Calculated properties

diamond cubic Si, Fe–Ga complex (Fe_i–Ga_Si), charge 0, spin 3/2, about C3v symmetry, nucleus: Si with 3 Si at 2.35 to 2.39 Å, 1 Ga at 2.44 Å and 1 Fe at 2.69 Å, 2.69 Å from the atom with the most spin, mean of 3 alike
functional: PBEsol on HSE06 geometries
Voronoi spin population of the atom: 0.041 electrons